| crystal | space group | system | functional | remark | B local moment for q = 0 (PAW sphere) [Bohr magnetons] | B local moment for q = -1 (PAW sphere) [Bohr magnetons] |
|---|---|---|---|---|---|---|
| Si2CN4 | Aea2, no. 41 | B-for-N substitution, lattice site of multiplicity 8 and Wyckoff letter b, bonded to 1 C, bond lengths averaging 1.21 Å | r2SCAN meta-GGA | the spin is unsure | 0.55 | 0.25 |